Task: estimate the r2SCAN+rVV10 result for C2H6 adsorbed on the fluorinated m-ZrO2(-111) surface with a surface F density of 18.0 nm⁻² (associative (non-dissociative) adsorption at 0.75 nm⁻²) (remark: the surface is metastable, as it has a lower form).
Answer: nearest nonbonded approach of adsorbate H to surface Zr 2.93 Å, maximum change in C–H bond length upon adsorption 0.006 Å and maximum adsorption-induced C–C bond length change -0.001 Å